Computed values

compound; space group; system; functional; remark; total magnetic moment per atom [μB per atom]; measured
Fe4AlGeO8; F-43m, no. 216; -; LDA; -; 1.21; -
hexagonal close-packed nickel; -; (10-10) face, 8.6 Å thin film; PBE; -; 0.67; -
Fe3Co3NiPd2; P31m, no. 157; (10-10) face, 11.5 Å thin film; PBEsol; doubtful; 1.61; -
RhCo4; I4/m, no. 87; -; PBEsol; -; 1.49; -
Fe4Ni; I4/m, no. 87; -; PBE; -; 2.22; Fe0.8Ni0.2 (alloy): saturation moment per atom 2.22 μB
Heusler MnNi2Sb; Fm-3m; (110) surface, 6.3 Å film; PBEsol; -; 1.06; -
perovskite yttrium chromite; -; (100) face, 11.2 Å thin film; PBE; not the ground state; 0.60; -
PtNi3; -; (111)-oriented film, approx. thickness 8 Å, Fe instead of the outermost Pt; PBE; -; 0.92; -
TiVO4; Pc; (010) surface, 4.6 Å film; r2SCAN; -; 0.17; -
VAu4; I4/m, no. 87; (110) face, 13.8 Å thin film; rSCAN; -; 0.53; -
MnCoPdNi; Pmm2, no. 25; (110) face, 4.3 Å thin film; AM05; -; 1.64; -
iron; -; (0001)-oriented film, approx. thickness 10 Å, Co instead of the outermost Fe; optB88-vdW; doubtful; 0.69; -